First-principles data

compound, symmetry, theory, remark, result
AgAuO2, Pmna, r²SCAN, -, EFG Vzz (Au) 19.2 ×10²¹ V/m²; EFG asymmetry parameter η at the Au site 0.19; magnitude of CQ(Au) 255 MHz; highest-frequency Au NQR line 128 MHz
Cu2HfSe3, C2/m, r2SCAN + SOC, "The undoped crystal's own electrons and holes change the coefficient by 10 μV/K or more up to 10¹⁸ per cm³ at 600 K and up to 10¹⁹ at 900 K, and the second set's often at heavier doping and lower temperature too. Those values, of which some even have their sign reversed, hang on the gap, and on giving electrons and holes the same relaxation time. r2SCAN usually makes a gap too narrow", intrinsic conductivity per unit relaxation time (σ/τ) at T = 300 K 2.5e-06 ×10¹⁸ per Ω m s